{"formula": "Ac₃Bi₄Th", "sg": "Pm-3m", "xc": "linear response in r2SCAN", "λep (r2SCAN)": 0.19}